Computed values

[GGA-PBEsol] Hf₅Si₃ (P6₃/mcm), ruthenium dopant on a hafnium site (Ru_Hf) (8-fold site), substitution level 1/20: density of states within about 0.4 eV of the Fermi level = 0.546 states/eV per atom
[r²SCAN] Sn8Ge7Si (P1), Al substituting for Ge (site 6 of 7), 1 in 14: density of states within about 0.4 eV of the Fermi level = 0.131 states/eV per atom
[optB88-vdW] LaPt₄Zn (F-43m), neutral nitrogen in an interstitial position (Nᵢ), calculated in a cell of 24 atoms: density of states within about 0.4 eV of the Fermi level = 0.431 states/eV per atom
[HISS] Ca5Ge3H (Fmmm): density of states within about 0.4 eV of the Fermi level = 0.404 states/eV per atom
[r2SCAN+SOC] MgN₄Zr₃ (I4/mmm), phosphorus dopant on a nitrogen site (P_N) (next to 2 Mg and 4 Zr), substitution level 1/20: density of states within about 0.4 eV of the Fermi level = 0.214 states/eV per atom
[PBEsol+SOC] Ga₂PdPtTi₂ (P-6m2): density of states within about 0.4 eV of the Fermi level = 0.696 states/eV per atom
[r2SCAN+SOC] Nb₂Si₄TiW (Pmm2), molybdenum dopant on a tungsten site (Mo_W), substitution level 1/4: density of states within about 0.4 eV of the Fermi level = 0.484 states/eV per atom
[rSCAN] AlAs₄In₃ (R-3m): density of states within about 0.4 eV of the Fermi level = 0.443 states/eV per atom
[TPSS] Ga2AlN2P (P3m1), neutral Ga vacancy (next to 1 N), 24-atom cell: density of states within about 0.4 eV of the Fermi level = 0.142 states/eV per atom
[GGA-PBEsol] CrGa4 (Im-3m), neutral Ga vacancy, 25-atom cell: density of states within about 0.4 eV of the Fermi level = 0.480 states/eV per atom
[optPBE-vdW] HfMoN₄Zr₂ (P3m1), neutral nitrogen interstitial (Nᵢ), calculated in a cell of 32 atoms: density of states within about 0.4 eV of the Fermi level = 0.355 states/eV per atom
[GGA-PBEsol] CSV₂ (P6₃/mmc), magnesium dopant on a vanadium site (Mg_V), substitution level 1/16: density of states within about 0.4 eV of the Fermi level = 0.647 states/eV per atom